Calculated properties

With DFT (r2SCAN), we obtain for TbDyCu2O2Se2 (P4mm) a 2p orbital population per O atom (occupied states) of 4.8, a DOS-weighted average of E − E_VBM over occupied O 2p states of -4.12 eV, a 4p orbital population per Se atom (occupied states) of 4.9 and a DOS-weighted average of E − E_VBM over occupied Se 4p states of -3.69 eV. Calculations on orthorhombic C₁₂I₄F₆ (#18) with r²SCAN+rVV10 yield a 2p orbital population per C atom (occupied states) of 2.4, a DOS-weighted average of E − E_VBM over occupied C 2p states of -5.48 eV, a 5p orbital population per I atom (occupied states) of 4.8, a DOS-weighted average of E − E_VBM over occupied I 5p states of -1.55 eV, a 2p orbital population per F atom (occupied states) of 5.2 and a DOS-weighted average of E − E_VBM over occupied F 2p states of -6.21 eV. Calculations on tetragonal Mg₄MnPd₁₅ (#123) with DFT (r2SCAN) yield a 3d orbital population per Mn atom (occupied states) of 5.4, an occupied Mn 3d band center relative to the Fermi level of -3.04 eV, a 4d orbital population per Pd atom (occupied states) of 9.4 and an occupied Pd 4d band center relative to the Fermi level of -2.59 eV. With DFT (r2SCAN), we obtain for monoclinic Zr₂ZnAs (#11) a 4d orbital population per Zr atom (occupied states) of 3.4, an occupied Zr 4d band center relative to the Fermi level of -1.94 eV, a 3d orbital population per Zn atom (occupied states) of 9.9, an occupied Zn 3d band center relative to the Fermi level of -7.58 eV, a 4s orbital population per As atom (occupied states) of 1.5 and an occupied As 4s band center relative to the Fermi level of -12.22 eV. With r²SCAN+rVV10, we obtain for orthorhombic LaInSe₂ (#38) a 5d orbital population per La atom (occupied states) of 1.9, a 4f orbital population per La atom (occupied states) of 0.2, a DOS-weighted average of E − E_VBM over occupied La 4f states of -2.41 eV, a 5s orbital population per In atom (occupied states) of 1.4, a DOS-weighted average of E − E_VBM over occupied In 5s states of -4.97 eV and a 5p orbital population per In atom (occupied states) of 1.4. Calculations on monoclinic Zr₄Fe₂Ga₅ (#10) with DFT (r2SCAN) yield a 4d orbital population per Zr atom (occupied states) of 3.1, an occupied Zr 4d band center relative to the Fermi level of -2.08 eV, a 3d orbital population per Fe atom (occupied states) of 6.8, an occupied Fe 3d band center relative to the Fermi level of -2.31 eV, a 4s orbital population per Ga atom (occupied states) of 1.1 and an occupied Ga 4s band center relative to the Fermi level of -6.55 eV. With DFT (r2SCAN), we obtain for tetragonal BaPdInSn₂ (#107) a 5p orbital population per In atom (occupied states) of 2.2, an occupied In 5p band center relative to the Fermi level of -2.73 eV, a 5s orbital population per Sn atom (occupied states) of 1.5, an occupied Sn 5s band center relative to the Fermi level of -7.01 eV, a 5p orbital population per Sn atom (occupied states) of 2.8 and an occupied Sn 5p band center relative to the Fermi level of -2.55 eV. Calculations on orthorhombic CoGa₂Al₆ (#71) with DFT (r2SCAN) yield a 3p orbital population per Al atom (occupied states) of 1.9 and an occupied Al 3p band center relative to the Fermi level of -3.94 eV.